Simulation summary

h-BN in P6_3/mmc, hexagonal (+2.4% equibiaxial strain in (0001)) was studied in vdW-DF-cx, where its electron band mass equals 0.43 m_e.

zircon-type ScPO4 in I4_1/amd, tetragonal (uniaxially strained by -1.5% along [110]) was studied in r2SCAN (remark: doubtful), where its electron band mass equals 2.42 m_e.

Li2TaNbO6 in R3 was studied in revPBE (remark: doubtful), where its electron band mass equals 1.25 m_e.

K3Cu3As2 in R-3m, rhombohedral (+3% equibiaxial strain in (0001)) was studied in PBE, where its electron band mass equals 0.46 m_e.

Within AM05, InSbSe2 in P3m1, trigonal is found to have an electron band mass of 1.38 m_e.

Within LAK, InAl3N4 in Cm (-1.5% uniaxial strain along [010]) is found to have an electron band mass of 0.28 m_e.

Within LAK, Al2SbAs in P-4m2 is found to have an electron band mass of 0.19 m_e.

Within PBEsol, ordered Hf0.25Zr0.25Ti0.5O2 in Pm, monoclinic is found to have an electron band mass of 1.34 m_e.

ordered CsCl0.25Br0.75 in Cmmm, orthorhombic (ε_biax = -1.5% in the (001) plane, all other strains zero) was studied in PBE+D4, where its electron band mass equals 0.32 m_e.

Within PBEsol, ordered ZnSe0.75Te0.25 in Cm, monoclinic is found to have an electron band mass of 0.10 m_e.

ordered In0.125Ga0.75Al0.125N in Cm, monoclinic (uniaxially strained by -1.5% along [100]) was studied in PBEsol+D3(BJ), where its electron band mass equals 0.17 m_e.

Within revPBE, Al3PAs2 in Imm2, orthorhombic (remark: doubtful) is found to have an electron band mass of 0.33 m_e.